* SiH(CH3)3 + HCOOH → SiH(CH3)2(OCHO) + CH4 (gas-phase protonolysis): transition-state theory with Eckart tunneling on CCSD(T)//ωB97X-D3(BJ) (remark: the same calculation in ωB97M-V missed its lab check on rates) log10 of the rate constant in cm³ molecule⁻¹ s⁻¹ (100 °C, high-pressure limit) -38.0, log10 of the rate constant in cm³ molecule⁻¹ s⁻¹ (200 °C, high-pressure limit) -33.2, log10 of the rate constant in cm³ molecule⁻¹ s⁻¹ (300 °C, high-pressure limit) -30.0, log10 of the rate constant in cm³ molecule⁻¹ s⁻¹ (400 °C, high-pressure limit) -27.7
* the reaction CHNH2* → CNH2* + H* on Cu(111): rev-vdW-DF2 (remark: not checked against measurements) reaction energy (each species adsorbed separately) 0.13 eV
* bare Co(0001) slab, reaction MoO2Cl2 → MoO2Cl* + Cl* at a full inhibitor layer of (dimethylamino)trimethylsilane (bound by SiMe3(NMe2) → SiC5H14N* + ½ H2; 2.0 per nm²), cell footprint 1.47 nm², gas pressure set to 10 Pa: transition-state theory on optB88-vdW//r²SCAN+rVV10 (remark: not checked against measurements; from a constrained structure, not a true saddle; with estimated vibrations) log10 of the rate constant of the reaction from the adsorbed state in s⁻¹ (400 °C) 12.6
* gas-phase dissociation PH2Et⁺ → PHEt + H⁺: ωB97M-V//ωB97X-D3(BJ) (remark: not checked against measurements) dissociation energy at 0 K 8.10 eV
* the gas-phase dissociative electron attachment e⁻ + NbFCl2 → NbFCl⁻ + Cl: r²SCAN-D4//ωB97X-D3(BJ) (remark: not checked against measurements; a ground state's spin is unsure) thermochemical threshold energy at 0 K 3.67 eV
* amorphous InGaZnO4 of low density (5.53 g/cm³), O atom (neighbours Ga at 1.86 Å (which has 4 O), Zn at 1.88 Å (4 O), Zn at 1.98 Å (4 O)), defect-free, quenched sample 5: r²SCAN ΔSCF (remark: not checked against measurements; a learned potential made the glass) core-level O 1s binding-energy shift (relative to its element's mean in the defect-free film) -0.15 eV
* magnesium aluminate spinel [#227], Ge(Mg) center, each chemical potential set to the energy per atom of the pure element: rev-vdW-DF2 with HSE06 band edges (remark: not checked against measurements) formation energy with Fermi level in mid gap 4.12 eV, most stable charge with Fermi level in mid gap 2 e
* the gas-phase dissociative electron attachment e⁻ + ZnH(tBu) → ZnH⁻ + tBu: B2GP-PLYP-D3(BJ)//ωB97X-D3(BJ) (remark: not checked against measurements) thermochemical threshold energy at 0 K 1.81 eV
* Si0.5Ge0.5(100)-(2×1), with one H on each dimer atom, etch step (*Ge)2(*SiH)GeH + HF(g) → (*Ge)2(*SiH)GeF + H2(g) (HF replacing H), 1.22 nm² cell: transition-state theory on HSE06-D3(BJ)//r²SCAN+rVV10 (remark: r2SCAN+rVV10 missed its lab check on barriers; a lower path may exist; one random arrangement of the alloy) log10 of the rate of crossing the barrier in s⁻¹ (from the gas at 1 Torr, per free site, 25 °C) -19.4, log10 of the rate of crossing the barrier in s⁻¹ (from the gas at 1 Torr, per free site, 250 °C) -9.5, log10 of the rate of crossing the barrier in s⁻¹ (from the gas at 1 Torr, per free site, 600 °C) -4.1, log10 of the rate constant of crossing the barrier in s⁻¹ (from the adsorbed state, 25 °C) -13.2, log10 of the rate constant of crossing the barrier in s⁻¹ (from the adsorbed state, 250 °C) -2.2
* reactant complex of the gas-phase reaction Si(CH3)3(NHSi(CH3)3) + Si(O)(OSiH3)3 → Si(CH2)(CH3)2(NHSi(CH3)3) + Si(OH)(OSiH3)3, doublet; second reactant: a molecular model of a non-bridging oxygen, which is an Si-O radical; surface modeled: silica: ωB97X-D3(BJ) C-H distance (bond that the reaction breaks) 1.10 Å, C-H Mayer bond order (bond that the reaction breaks) 0.92, O-H distance (bond that the reaction forms) 2.55 Å, O-H Mayer bond order (bond that the reaction forms) 0.00
* ZB indium phosphide, Ir(In) center: DFT-HSE06 distance from the Ir atom to its nearest neighbour, P (charge 0) 2.29 Å, displacement of the Ir atom from the lattice site (charge 0) 0.18 Å, distance from the Ir atom to its nearest neighbour, P (charge -1) 2.29 Å, displacement of the Ir atom from the lattice site (charge -1) 0.13 Å
* aqueous cleavage of the Si-O bond of Si(CH2Cl)(OH)2-OSiH3 (a cluster model of a low-k film or a silane's monolayer) by water (helped by H3PO4), 3 extra explicit H2O, [etchant] = 1 M, associative pathway: ωB97M-V/SMD//B3LYP-D4 (remark: this method missed its lab check) electronic energy of the reactant complex relative to the separated reactants -51.5 kJ/mol, electronic energy of the first transition state relative to the separated reactants (Si-O forms and H transfer) 9.1 kJ/mol, electronic energy of the intermediate relative to the separated reactants (adduct) 9.6 kJ/mol, electronic energy of the second transition state relative to the separated reactants (Si-O breaks and H transfer) 21.7 kJ/mol, electronic energy of the product complex relative to the separated reactants -30.2 kJ/mol